First-principles data

(11-20)-oriented Cd3S2Se surface [P-3m1], 7.7 Å slab / PBEsol / electron affinity: 4.9 eV
(010)-oriented ordered In0.6Ga0.4As surface [Cm], 4.2 Å slab / PBE+D3(BJ) / theoretical smallest direct gap: 1.732 eV
Pt4Se5S3, sheet / optB88-vdW (remark: doubtful) / electron affinity: 4.6 eV
BiO14Sb3Sn4 [R-3m] / PBE / theoretical band gap: 2.1 eV
ZnWO4, (001) film, about 7 Å thick, with S for the outermost O / PBEsol / mean distance to the nearest neighbour: 1.940 Å / height between the outermost atoms: 7.930 Å / distance from a replaced site to the nearest atom of the rest of the film: 2.157 Å
ReSiTi [P-62m], Re_Si[0] defect (6-fold site), 27-atom supercell, referenced to the pure elements / r²SCAN+D3(BJ)-ATM / formation energy: 4.0 eV
ordered Ga0.5Al0.5N [Cm], Ge_Ga defect (site 1 of 3), 1 of 9 replaced / r2SCAN / substitution energy: 3.2 eV
ordered Cs0.25Rb0.75O [C2] / RPBE / mean electron effective mass: 0.73 m_e
ordered InSbS1.5Te1.5 [Cm], two-dimensional (2D) nanosheet, 2 ML / PBE0@PBE (remark: doubtful) / ionization energy: 5.7 eV
TaMoN [P4/nmm], W substituting for Ta, 12.5% W / revPBE / density of states within about 0.4 eV of the Fermi level: 0.312 states/eV per atom
(11-20)-oriented ordered AlP0.5Sb0.5 surface [R3m], 8.2 Å slab / PBEsol / electron affinity: 4.3 eV
InGa3As4 [Amm2], neutral As vacancy (next to 3 Ga and 1 In), 32-atom cell, from the pure elements / PBEsol / formation energy: 2.4 eV
RhGe (rhodium monogermanide), (100) slab, thickness ~9 Å, As replacing the outermost Ge atoms / WC / theoretical band gap: 0.0 eV
Se (elemental selenium) [P3121] / HSE06 / theoretical widest gap near the Fermi level: 1.145 eV / theoretical gap between filled and empty levels: 1.145 eV; vs experiment: band gap 1.79 eV (hexagonal (grey, metallic), 300 K)
antifluorite potassium monoxide / MACE-MPA-0 (machine-learned potential) / formation energy: -1.1 eV/atom; vs experiment: formation enthalpy -86.4 kcal/mol (anti-fluorite, 298 K)
(10-10)-oriented hexagonal indium mononitride surface, 6.1 Å slab / r2SCAN / electron affinity: 4.5 eV; vs experiment: InN (P63mc): electron affinity 5.8 eV (approximate)